| Crystal | Case | Theory | Remark | Infrared intensity I_⊥ (per cell, field perpendicular to the surface plane) [km/mol] |
|---|---|---|---|---|
| α-cristobalite SiO2(101) slab bearing 4.9 single silanols (≡Si-OH) per square nanometer of surface | band of the O-H stretch of weakly hydrogen-bonded OH bonded to Si (3 modes per cell) at the reacting site before the step O-HfBr3* + H2O → O-HfBr2(OH)* + HBr (earlier: HfBr4 binds at O-H and loses Br as HBr), 1.6 nm² cell | rev-vdW-DF2 | not checked against measurements | 96 |
| p(2×2) buckled-dimer reconstruction of clean Si(100) | band of the C-H stretch of CH bonded to two C and Hf (5 modes per cell) at the reacting site after the step HfCp(NMe2)3 → Hf(C5H5)(NMe2)2* + NMe2*, 1.2 nm² cell | r2SCAN+rVV10 | not checked against measurements; the product may have lower forms | 4.6 |